{"compound": "CeSnO4", "space_group": "P4/mmm", "system": "1 + 1 superlattice", "method": "DFT-r2SCAN", "remark": "doubtful", "hole eff. mass (directional harmonic avg.) [m₀]": 1.395}
{"compound": "Mg2ZnAl2", "space_group": "P2/m", "method": "DFT-HSE06", "remark": "doubtful", "electronic density of states near the Fermi level (within about 0.4 eV) [states/eV per atom]": 0.321}
{"compound": "ScAg4Sn", "space_group": "F-43m", "method": "PET-OMat-S (machine-learned potential)", "enthalpy of formation [eV atom⁻¹]": -0.11}
{"compound": "FeIr2Co", "space_group": "P4/mmm", "method": "DFT-HSE06", "magnetic moment per atom [μB/atom]": 1.52}